{"formula": "CH2N(ads) → HCN(ads) + H(ads) on the Mo(110) surface", "xc": "r2SCAN+rVV10//rev-vdW-DF2", "remark": "the same calculation in rev-vdW-DF2 missed its lab check", "activation energy (E_a) relative to the adsorbed reactant state [eV]": 0.31}
{"formula": "CH2CCC(ads) → CHCCC(ads) + H(ads) on the Ru(0001) surface", "xc": "r2SCAN+rVV10//rev-vdW-DF2", "remark": "the same calculation in rev-vdW-DF2 missed its lab check", "activation energy (E_a) relative to the adsorbed reactant state [eV]": 0.59}